DFT results

MgCu2HfTe4 [I-42m], -2% biaxial strain in the (001) plane; PBEsol; elastic strain energy 3.653 meV atom⁻¹; ⟨σ_∥⟩ (tension positive) -1.014 GPa
BaAsF [No. 63], ε_biax = +2% in the (001) plane; rev-vdW-DF2; elastic strain energy 5.535 meV atom⁻¹; ⟨σ_∥⟩ (tension positive) 1.762 GPa
PbSi4C [No. 44], -3.6% uniaxial strain parallel to [010]; PET-OMat-S (machine-learned potential); elastic strain energy 9.297 meV atom⁻¹; uniaxial normal stress (compression negative) -4.316 GPa
wurtzite indium(III) arsenide, under biaxial strain of -4.5% in the (0001) plane, other dimensions fixed; r2SCAN; elastic strain energy 56.74 meV atom⁻¹; ⟨σ_∥⟩ (tension positive) -7.773 GPa
GaAl3N2P2 [No. 6], +3% uniaxial strain parallel to [001]; LDA; elastic strain energy 6.810 meV atom⁻¹; uniaxial normal stress (compression negative) 5.119 GPa
LaFClI [No. 160], ε_biax = -0.75% in the (0001) plane; PET-MAD-S 1.6+D3(BJ) (machine-learned potential); elastic strain energy 1.209 meV atom⁻¹; ⟨σ_∥⟩ (tension positive) -0.974 GPa
antifluorite dimagnesium carbide, ε_biax = +1.5% in the (001) plane; r2SCAN; elastic strain energy 5.370 meV atom⁻¹; ⟨σ_∥⟩ (tension positive) 4.178 GPa
Al3AsSb2 [No. 156], ε_biax = -2.4% in the (0001) plane; MS0; elastic strain energy 14.04 meV atom⁻¹; ⟨σ_∥⟩ (tension positive) -3.505 GPa
WO3 [P4/nmm], +1.5% shear strain between [001] and [110]; optB88-vdW; elastic strain energy 0.556 meV atom⁻¹; τ 0.865 GPa
GeSi10C [P3m1], -3% biaxial strain in the (0001) plane, other dimensions held; SOGGA; elastic strain energy 25.42 meV atom⁻¹; ⟨σ_∥⟩ (tension positive) -7.544 GPa
SrNiTeO6 [No. 149], ε_biax = +2.4% in the (0001) plane; r2SCAN+rVV10; elastic strain energy 12.87 meV atom⁻¹; ⟨σ_∥⟩ (tension positive) 6.461 GPa
HfTiS4 [No. 164], under biaxial strain of +3.6% in the (0001) plane, other dimensions fixed; r2SCAN+rVV10; elastic strain energy 28.11 meV atom⁻¹; ⟨σ_∥⟩ (tension positive) 5.736 GPa